We ran r²SCAN+rVV10 on Y,Nb-codoped polar orthorhombic HfO2 (Pca2₁) with 12.5% Y and 12.5% Nb on the cation sites (no applied stress, one SQS realization with cell contents Hf24Y4Nb4O64) and found that its mean Bader charge of Y is 2.25 e, its mean Bader charge of Hf is 2.73 e, its mean Bader charge of Nb is 2.88 e and its mean Bader charge of O is -1.34 e. When tetragonal (P42/nmc) ZrO2 with Y on 6.25% of the cation sites, Si on 3.12% of the cation sites and compensating vacancies on 1.56% of the O sites (stress-free, one quasi-random Zr29Y2SiO63 cell) is calculated with r²SCAN+rVV10, the mean Bader charge of Y is 2.26 e, the mean Bader charge of Zr is 2.70 e, the mean Bader charge of Si is 3.29 e and the mean Bader charge of O is -1.36 e. When vacancy-compensated P42/nmc HfO2 with 6.25 cation% Y and 1.56% of the O sites empty (dopants filling adjacent cation layers in sequence, layer normal along c of the polar phase) (variable-cell relaxation to zero stress, Hf30Y2O63 supercell) is calculated with r²SCAN+rVV10, the mean Bader charge of Y is 2.26 e, the mean Bader charge of Hf is 2.74 e and the mean Bader charge of O is -1.37 e. We ran r²SCAN+rVV10 on tetragonal (P42/nmc) ZrO2 with Y on 18.8% of the cation sites and compensating vacancies on 4.69% of the O sites (stress-free, one quasi-random Zr26Y6O61 cell) (remark: nearer to cubic than to tetragonal) and found that its mean Bader charge of Y is 2.26 e, its mean Bader charge of Zr is 2.69 e and its mean Bader charge of O is -1.37 e. We ran r²SCAN+rVV10 on antipolar orthorhombic (Pbca) ZrO2 with Y on 6.25% of the cation sites and compensating vacancies on 1.56% of the O sites, with the dopants filling adjacent cation planes in turn, normal to the polar phase's c axis (variable-cell relaxation to zero stress, Zr30Y2O63 supercell) and found that its mean Bader charge of Y is 2.22 e, its mean Bader charge of Zr is 2.69 e and its mean Bader charge of O is -1.35 e. We ran r²SCAN+rVV10 on vacancy-compensated Y-doped ZrO2 (monoclinic, P21/c) with 12.5% Y on cation sites and 3.12% vacancies on O sites (no applied stress, one SQS realization with cell contents Zr28Y4O62) and found that its mean Bader charge of Y is 2.24 e, its mean Bader charge of Zr is 2.67 e and its mean Bader charge of O is -1.35 e. When (Y, Nb) co-doped monoclinic HfO2 (P21/c) with 3.12% Y and 3.12% Nb on the cation sites (no applied stress, one SQS realization with cell contents Hf30YNbO64) is calculated with r²SCAN+rVV10, the mean Bader charge of Y is 2.24 e, the mean Bader charge of Hf is 2.72 e, the mean Bader charge of Nb is 2.88 e and the mean Bader charge of O is -1.36 e. We ran r²SCAN+rVV10 on antipolar orthorhombic (Pbca) HfO2 with Y on 3.12% of the cation sites and F on 1.56% of the anion sites (stress-free, one quasi-random Hf31YO63F cell) and found that its mean Bader charge of Y is 2.26 e, its mean Bader charge of Hf is 2.73 e, its mean Bader charge of O is -1.37 e and its mean Bader charge of F is -0.82 e. When Y:HfO2 (polar Pca2_1, 12.5% cation substitution, dopants clustered on adjacent sites, compensating vacancies on 3.12% of O sites) (variable-cell relaxation to zero stress, Hf28Y4O62 supercell) is calculated with r²SCAN+rVV10, the mean Bader charge of Y is 2.24 e, the mean Bader charge of Hf is 2.72 e and the mean Bader charge of O is -1.37 e. When monoclinic (P21/c) Hf0.5Zr0.5O2 with Y on 3.12% of the cation sites, Gd on 3.12% of the cation sites and compensating vacancies on 1.56% of the O sites (stress-free, one quasi-random Hf15Zr15YGdO63 cell) is calculated with r²SCAN+rVV10, the mean Bader charge of Y is 2.25 e, the mean Bader charge of Hf is 2.72 e, the mean Bader charge of Zr is 2.68 e, the mean Bader charge of Gd is 2.20 e and the mean Bader charge of O is -1.36 e. We ran r²SCAN+rVV10 on (Y, Ta) co-doped monoclinic Hf0.5Zr0.5O2 (P21/c) with 6.25% Y and 6.25% Ta on the cation sites (Hf14Zr14Y2Ta2O64 SQS supercell, one configuration, matched to the polar phase's (001) plane at 0% biaxial strain, own lowest-energy orientation) and found that its mean Bader charge of Y is 2.23 e, its mean Bader charge of Hf is 2.72 e, its mean Bader charge of Zr is 2.68 e, its mean Bader charge of Ta is 3.04 e and its mean Bader charge of O is -1.35 e. When monoclinic (P21/c) ZrO2 with Y on 6.25% of the cation sites and Nb on 6.25% of the cation sites (clamped to the polar phase's (001) plane at -2% biaxial strain, in its own lowest orientation, one quasi-random Zr28Y2Nb2O64 cell) is calculated with r²SCAN+rVV10, the mean Bader charge of Y is 2.23 e, the mean Bader charge of Zr is 2.68 e, the mean Bader charge of Nb is 2.88 e and the mean Bader charge of O is -1.33 e. When (Y, Ta) co-doped monoclinic Hf0.5Zr0.5O2 (P21/c) with 12.5% Y and 12.5% Ta on the cation sites (no applied stress, one SQS realization with cell contents Hf12Zr12Y4Ta4O64) is calculated with r²SCAN+rVV10, the mean Bader charge of Y is 2.23 e, the mean Bader charge of Hf is 2.72 e, the mean Bader charge of Zr is 2.68 e, the mean Bader charge of Ta is 3.03 e and the mean Bader charge of O is -1.34 e. When polar orthorhombic (Pca21) HfO2 with Y on 6.25% of the cation sites and F on 3.12% of the anion sites (stress-free, one quasi-random Hf30Y2O62F2 cell) is calculated with r²SCAN+rVV10, the mean Bader charge of Y is 2.26 e, the mean Bader charge of Hf is 2.73 e, the mean Bader charge of O is -1.37 e and the mean Bader charge of F is -0.82 e. We ran r²SCAN+rVV10 on Y,Nb-codoped polar orthorhombic HfO2 (Pca2₁) with 6.25% Y and 6.25% Nb on the cation sites ((001) layer biaxially strained by -2%, one Hf28Y2Nb2O64 quasirandom cell, no configurational averaging) and found that its mean Bader charge of Y is 2.24 e, its mean Bader charge of Hf is 2.72 e, its mean Bader charge of Nb is 2.88 e and its mean Bader charge of O is -1.35 e. When tetragonal (P42/nmc) ZrO2 co-doped with Y on 3.12% and Sc on 3.12% of the cation sites, with compensating vacancies on 1.56% of the O sites (no applied stress, one SQS realization with cell contents Zr30YScO63) is calculated with r²SCAN+rVV10, the mean Bader charge of Y is 2.26 e, the mean Bader charge of Zr is 2.70 e, the mean Bader charge of Sc is 2.11 e and the mean Bader charge of O is -1.35 e.